Computed values

When the band of the bend of CH bonded to two C and Hf (the 6th highest in wavenumber of 6 such; 3 modes per cell) at the reacting site after the step O-Hf(C5H5)(NMe2)2* → O-HfH(C5H5)(NMe2)* + MeN=CH2 (earlier: HfCp(NMe2)3 binds at O-H and loses NMe2 as HNMe2) on hydroxylated α-cristobalite SiO2(101) (single silanols, 4.9 OH/nm²) (cell covering 1.6 square nanometres) is calculated with rev-vdW-DF2 (remark: such values missed their lab check in r2SCAN+rVV10; the product may have lower forms), the intensity-weighted mean harmonic frequency is 799 cm^-1.

When the band of the bend of SiH bonded to three Si (4 modes per cell) at the reacting site after the step Si-H* + Hf(NEtMe)4 → Si-Hf(NEtMe)3* + HNEtMe on 2×1-reconstructed (100) face of silicon with one hydrogen atom chemisorbed on every dimer atom (cell covering 1.2 square nanometres) is calculated with rev-vdW-DF2 (remark: the product may have lower forms), the intensity-weighted mean harmonic frequency is 594 cm^-1.